{"formula": "C2/m β-Ga₂O₃ with 8.33% Ti-for-Ga substitution (3.2×10²¹ dopants per cm³)", "case": "periodic array of neutral dopants, site beside 6 O, at the undoped r2SCAN lattice, no spin-orbit coupling", "xc": "TASK on r2SCAN geometries", "remark": "not checked against measurements", "mean energy of the lowest minority-spin Ti d level in the conduction band (above the valence band edge) [eV]": 6.03, "bottom of the lowest minority-spin Ti d level in the conduction band (above the valence band edge) [eV]": 5.69, "top of the lowest minority-spin Ti d level in the conduction band (above the valence band edge) [eV]": 6.33, "filling of the lowest minority-spin Ti d level in the conduction band [%]": 0.0, "share on Ti of the lowest minority-spin Ti d level in the conduction band [%]": 83}
{"formula": "β-Ga2O3 (C2/m) with Ti on 4.17% of the Ga sites (1.6×10²¹ cm⁻³)", "case": "periodic array of neutral dopants, site beside 6 O, at the undoped r2SCAN lattice, site symmetry m, no spin-orbit coupling", "xc": "TASK on r2SCAN geometries", "remark": "not checked against measurements", "mean energy of the lowest minority-spin Ti d level in the conduction band (above the valence band edge) [eV]": 6.07, "bottom of the lowest minority-spin Ti d level in the conduction band (above the valence band edge) [eV]": 5.90, "top of the lowest minority-spin Ti d level in the conduction band (above the valence band edge) [eV]": 6.25, "filling of the lowest minority-spin Ti d level in the conduction band [%]": 0.0, "share on Ti of the lowest minority-spin Ti d level in the conduction band [%]": 77}